crystal; space group; method; energy above the convex hull [meV/atom]; cohesive energy of the solid [eV atom⁻¹]; density [g/cm³]; formation enthalpy with spin-orbit coupling [eV atom⁻¹]
Ag2TlCsBr6; #146; r²SCAN+rVV10; 60; 2.63; 5.48; -0.787
Pu2TlRb3Te6; #12; r²SCAN+rVV10; 58; 3.41; 6.11; -1.134